Computed values

At the DFT (PBEsol) level, IrZrP in P-62m (remark: without LO-TO splitting) shows a maximum zone-center phonon frequency (no LO-TO splitting) of 373 1/cm.
According to rVV10, V2TeSe3 in P-3m1 has a density of electronic states g(E) within roughly 0.4 eV on either side of the Fermi level of 0.714 states/eV per atom, a spin polarisation in the vicinity of the Fermi level of 25.48 %, a modulus of rigidity (Hill average) of 21.70 GPa, an E_Hill of 54.34 GPa, a C11 of 97.15 GPa and a C12 of 20.10 GPa.
At the PET-OMat-S+D3(BJ) (machine-learned potential) level, In2GaAlSb2As2 in P1 shows an incompressibility of 53 GPa.
At the PBEsol+SOC level, Pd2Co3Fe in P2/m shows a computed bandgap energy of 0.00 eV.
At the M05-2X level, theta-Al2O3 in C2/m shows a computed lowest direct band-gap energy E_dir of 10.54 eV. In the lab, Al2O3 (α, R-3c) shows a band gap of 8.7 eV (single crystal).
At the MACE-MPA-0 (machine-learned potential) level, Ca4YScSe6 in C2/m shows an incompressibility of 56 GPa.
At the DFT (PBEsol) level, RhMnFe2La2Si4 in C222 shows an E_form of -0.74 eV per atom.
At the PET-OMAD-S (machine-learned potential) level, SnAgSc2 in Fm-3m (remark: without LO-TO splitting) shows a maximum zone-center phonon frequency (no LO-TO splitting) of 211 1/cm.
At the DFT (PBEsol) level, NaTaF6 in Fm-3m shows a lowest optical-branch frequency at the BZ center (negative for an imaginary mode) of 21.63 1/cm, an ε_∞ (isotropic average) of 1.850, a zero-frequency electronic refractive index (directional average) of 1.360 and a signed birefringence (n_ε − n_ω) of 0.000.
At the AM05 level, CuZrGe in P63/mmc (remark: doubtful: it includes the strain energy of another functional's geometry) shows an E_form of -0.61 eV per atom.
At the DFT (r2SCAN) level, Nb2TaN3 in Imm2 shows a ρ of 10.44 g cm⁻³, an average nearest-neighbour interatomic distance of 2.218 Å, a cell length a of 2.903 Å, a lattice constant b of 2.903 Å, a c lattice constant of 30.86 Å and a mean distance between the nitrogen site and the 6 closest atoms of 2.232 Å.
According to PET-MAD-S 1.6+D3(BJ) (machine-learned potential), LaFI2 in P63/mmc has a lowest optical-branch frequency at the BZ center (negative for an imaginary mode) of 16.00 1/cm.
At the hybrid DFT (HSE06) level, Sn5Ni4Ge3 in P-43m (+2.4% [001] uniaxial strain) shows a computed bandgap energy of 0.00 eV.
At the LAK level, LiBSiO4 in I-4 (remark: doubtful: it includes the strain energy of another functional's geometry) shows an E_form of -2.81 eV per atom.
At the PET-OMAD-S (machine-learned potential) level, Cu2CaP2 in P-3m1 shows a lowest optical-branch frequency at the BZ center (negative for an imaginary mode) of 91.16 1/cm.
At the SCAN level, NbAlO4 in F-43m shows an E_form of -2.95 eV per atom.